{"compound": "zinc blende gallium nitride", "system": "+2.4% (110) biaxial strain", "method": "DFT (PBEsol)", "minimum optical phonon frequency ω_min at the Γ point (imaginary modes negative) [1/cm]": 489.5, "ε∞ (isotropic average)": 6.236, "direction-averaged n(0)": 2.497, "observed": "unstrained GaN (zinc blende, F-43m): electronic permittivity 5.35 (single crystal, 300 K); unstrained GaN (zincblende, F-43m): refractive index 2.5 (at 413 nm)"}
{"compound": "Sr2FeAgO6", "space_group": "R-3", "method": "WC", "volume per atom [Å³ per atom]": 12}